First-principles data

According to r2SCAN, P on Al's site in α-Al2O3 (space group R-3c) (charge -2, atom: Al with 6 O at 1.82 to 2.35 Å, 2.5 Å from the defect) has a ground-state q$_{Bader}$(Al) of 2.46 e and a Bader charge difference Δq of Al (defective minus pristine crystal) of -0.05 e. At the rev-vdW-DF2 level, one Al atom on free-standing monolayer 1H-NbS2 with two S vacancies, one in each face and as close as they can be (where it lands) shows a Bader effective charge of Al, positive for electron loss of 1.06 e, an atomic moment of aluminum by Hirshfeld analysis of 0.00 μ_B, a net spin moment of 0 μ_B, a shortest Al–S distance d$_{min}$ of 2.30 angstrom and a shortest Al–Nb distance d$_{min}$ of 2.69 angstrom. At the r2SCAN on r2SCAN+rVV10 geometries level, a surface Al atom (bonded to 9 Al, and to Ga of the adsorbate; 0.1 Å above the adsorbate-free surface's top heavy atom; one of 2 alike) beside reacted GaMe3 (split into C2H6Ga (on Al) and CH3 (on Al)) on clean Al(111) surface (adsorbate coverage of 0.91 per nm²) (remark: other products may be lower) shows a ground-state partial charge on Al from Bader analysis of 0.22 e, a final-state Bader charge of Al, including the core-hole charge of -1.26 e and a spread of the Al 2p3/2 initial-state shifts across like atoms (highest minus lowest) of 0.14 eV. According to r2SCAN, an extra Al atom in porous organosilicate glass (SiCOH) with two methyl groups to three Si (q = 0 e, averaged over the simulation cells) (remark: the glass is a bond-switching model) has a Bader charge of Al in the initial state of the migration of 2.05 e, a total spin moment at the initial state (IS) of the hop of 1 μ_B, a closest-atom distance from Al at the starting site for migration of 1.68 angstrom and a strain energy of the glass in the initial state of migration of 8.53 eV. At the r2SCAN level, a N self-interstitial next to a N self-interstitial in AlN (charge -2, atom: Al with 5 N at 1.77 to 2.15 Å, 1.8 Å from the defect) shows a ground-state q$_{Bader}$(Al) of 2.41 e and a Bader charge difference Δq of Al (defective minus pristine crystal) of 0.01 e. According to r2SCAN on r2SCAN+rVV10 geometries, a surface Al atom (bonded to 6 Ni and 2 Al, and to N of the adsorbate; 0.4 Å above the adsorbate-free surface's top heavy atom; one of 2 alike) beside intact adsorbed Ti(NMe2)4 on bare (110) face of NiAl (adsorbate coverage of 1.08 per nm²) has a ground-state partial charge on Al from Bader analysis of 1.81 e and a final-state Bader charge of Al, including the core-hole charge of 0.44 e. At the r2SCAN level, an extra Al atom in amorphous CaMgSi2O6 (charge +1, mean over cells' lowest sites) (remark: a learned potential made the glass) shows a Bader effective charge of Al, positive for electron loss of 2.55 e and a net spin moment of 0 μ_B. According to r2SCAN on r2SCAN+rVV10 geometries, an Al atom (bonded to 3 Cl, and to N of the surface) of intact adsorbed AlCl3 on β-Si$_3$N$_4$ (0001) with surface densities of 6.0 nm⁻² for NH$_2$ and 6.0 nm⁻² for NH (adsorbate coverage of 0.67 per nm²) has a ground-state partial charge on Al from Bader analysis of 2.40 e, a final-state Bader charge of Al, including the core-hole charge of 2.62 e and a number of electrons gained by the adsorbate on core-hole formation from Bader analysis, which overestimates the charge transfer of 0.20. According to r2SCAN+rVV10, one Al atom on free-standing monolayer 1H-MoS2 with two S vacancies, one in each face and as close as they can be, at 2% biaxial tension (where it lands) has a Bader effective charge of Al, positive for electron loss of 0.68 e, an atomic moment of aluminum by Hirshfeld analysis of 0.01 μ_B, a net spin moment of 1 μ_B, a shortest Al–S distance d$_{min}$ of 2.69 angstrom and a shortest Al–Mo distance d$_{min}$ of 3.13 angstrom. At the r2SCAN on r2SCAN+rVV10 geometries level, an Al atom (in C4H10Al; bonded to 2 C, and to Si of the surface) of the adsorbed product of the step Si-H* + AlEt3 → Si-AlEt2* + C2H6 on Si(100)-(2×1), with one H on each dimer atom (coverage 0.85 per nm²) (remark: the product may have lower forms) shows a ground-state partial charge on Al from Bader analysis of 2.10 e, a final-state Bader charge of Al, including the core-hole charge of 1.36 e and a number of electrons gained by the adsorbate on core-hole formation from Bader analysis, which overestimates the charge transfer of 1.15. According to r2SCAN on r2SCAN+rVV10 geometries, a surface Al atom (bonded to 6 Ru and 4 Al, and to Al of the adsorbate; 0.1 Å below the adsorbate-free surface's top heavy atom) beside intact adsorbed AlMeCl2 on bare (110) face of RuAl (adsorbate coverage of 1.00 per nm²) (remark: at best metastable, as a reacted form is lower) has a ground-state partial charge on Al from Bader analysis of 1.75 e and a final-state Bader charge of Al, including the core-hole charge of 0.15 e.